DFT results

Task: estimate the GGA-PBEsol result for chemical (antisite) disorder in Al3Ir [P63/mmc] (degree of long-range order η = 0.00, 1 for perfect order, 0 for a random alloy) (remark: the perfect host distorts too; the lattice partly rebuilt itself on relaxing; a cell changed shape, which a film might not allow; not fully relaxed).
Answer: typical nearest-neighbor distance d(Ir–Ir) 2.95 angstrom, typical nearest-neighbor distance from Ir to Al 2.46 angstrom and typical nearest-neighbor distance d(Al–Al) 2.64 angstrom

Task: estimate the rev-vdW-DF2 result for an adsorbed I atom on the Si-terminated tetragonal MoSi2(112) surface precovered with 7.3 Si atoms/nm² (1.24 nm² surface supercell) (remark: the surface itself rearranges; the layer rearranges into a lower form than its reference; the search may have missed a lower arrangement of the layer).
Answer: total net Bader charge summed over the adsorbate atoms -0.44 e, adsorption-induced work function change 0.06 eV and highest unscaled harmonic adsorbate frequency ω_max 127 1/cm